Calculated properties

crystal & space group & theory & result \\
\hline
Y$_{4}$SnTe$_{2}$Se & P2/m, No. 10 & r2SCAN+rVV10 & density of states at the Fermi level with spin-orbit coupling 0.37 per eV per atom \\
HfCo$_{5}$Al$_{4}$ & P4/mmm, No. 123 & DFT-r2SCAN & density of states at the Fermi level with spin-orbit coupling 0.26 per eV per atom; cohesive energy with SOC 4.82 eV/atom \\
Po & R-3m & r2SCAN+rVV10 & density of states at the Fermi level with spin-orbit coupling 0.57 per eV per atom \\
BiSc3Te2 & I4/mmm & r2SCAN+rVV10 & density of states at the Fermi level with spin-orbit coupling 0.62 per eV per atom \\
NbRhIrZn & F-43m, No. 216 & DFT-r2SCAN & density of states at the Fermi level with spin-orbit coupling 0.65 per eV per atom; cohesive energy with SOC 5.38 eV/atom \\
ScZr$_{2}$Ir$_{4}$Zn & R-3m, No. 166 & DFT-r2SCAN & density of states at the Fermi level with spin-orbit coupling 0.54 per eV per atom; cohesive energy with SOC 6.12 eV/atom \\
Mn2VSn & Fm-3m & DFT-r2SCAN & density of states at the Fermi level with spin-orbit coupling 0.19 per eV per atom \\
Sr$_{2}$Ca$_{3}$Bi$_{4}$ & P2$_{1}$/c, No. 14 & r2SCAN+rVV10 & density of states at the Fermi level with spin-orbit coupling 0.17 per eV per atom \\
CoTeSe2 & C2/m & DFT-r2SCAN & density of states at the Fermi level with spin-orbit coupling 0.38 per eV per atom \\
Hf$_{3}$Zr$_{2}$Ni$_{2}$ & C2/m, No. 12 & DFT-r2SCAN & density of states at the Fermi level with spin-orbit coupling 0.81 per eV per atom; cohesive energy with SOC 5.75 eV/atom \\
Ba3CaTe2O9 & P-3m1 & DFT-r2SCAN & density of states at the Fermi level with spin-orbit coupling 0.01 per eV per atom \\
Zr$_{4}$NbNi$_{5}$Sn$_{5}$ & R3m, No. 160 & DFT-r2SCAN & density of states at the Fermi level with spin-orbit coupling 0.28 per eV per atom \\
Pt$_{2}$Ge & Pnma, No. 62 & DFT-r2SCAN & density of states at the Fermi level with spin-orbit coupling 0.21 per eV per atom \\
Pd$_{4}$Au$_{5}$ & Immm, No. 71 & DFT-r2SCAN & density of states at the Fermi level with spin-orbit coupling 0.45 per eV per atom \\
W$_{6}$AlSi & Pm-3, No. 200 & DFT-r2SCAN & density of states at the Fermi level with spin-orbit coupling 0.45 per eV per atom; cohesive energy with SOC 6.79 eV/atom \\
Rh$_{2}$PtZn & C2/m, No. 12 & DFT-r2SCAN & density of states at the Fermi level with spin-orbit coupling 0.86 per eV per atom; cohesive energy with SOC 4.51 eV/atom \\